First-principles data

Co2MnGe(100)/PdS2(001); r2SCAN+rVV10; shortest distance across 2.14 Å; interface dipole -0.610 eV
Re(0001)/Ag(111), fit 2; r2SCAN+rVV10; work of separation 2.85 J/m²; shortest distance across 2.71 Å; contact potential 0.528 eV
Mo2B(101) on a MgSe(100) substrate, fit 2; r2SCAN+rVV10 with HSE06 band edges (remark: this method failed a lab check: a barrier's change between two metals on one substrate); electron barrier 0.221 eV; hole barrier 2.32 eV
In(101)/TaB2(10-11); r2SCAN+rVV10; work of separation 1.62 J/m²; shortest distance across 2.44 Å; contact potential -0.490 eV
PtSe2(0001) on a BAs(110) substrate; r2SCAN+rVV10 with HSE06 band edges (remark: this method failed a lab check: a barrier's change between two metals on one substrate); electron barrier 1.33 eV; hole barrier 0.420 eV
Fm-3m AcH2(110) on Fm-3m Au(110); r2SCAN+rVV10; work of separation 2.19 J/m²; shortest distance across 1.89 Å; contact potential -3.17 eV
Li1 Nb2 O5 [Cmcm, No. 63], compare: mixture; DFT (PBEsol); volume in PBEsol 12.40 Å³ per atom; formation energy in PBEsol -2.590 eV per atom
CaFI on TiNBr; r2SCAN+rVV10 with HSE06 band edges; electron barrier from the lower sheet into the upper 3.59 eV
Rb2S3(010) on top of ZnGa2S4(100); r2SCAN+rVV10 with HSE06 band edges; valence offset (film less substrate) 0.833 eV; conduction offset (film less substrate) -0.344 eV
Pm-3m ScAl3(111) on P-3m1 SrMg2As2(0001); r2SCAN+rVV10 with HSE06 band edges (remark: this method failed a lab check: a barrier's change between two metals on one substrate); electron barrier 0.871 eV; hole barrier 0.987 eV
Pd(110) on a TiNb3O6(10-11) substrate; r2SCAN+rVV10 with HSE06 band edges (remark: this method failed a lab check: a barrier's change between two metals on one substrate); electron barrier 0.948 eV; hole barrier 0.400 eV
SiGe(110) on top of AgCl(110), fit 2; r2SCAN+rVV10 with HSE06 band edges; valence offset (film less substrate) 1.17 eV; conduction offset (film less substrate) -0.184 eV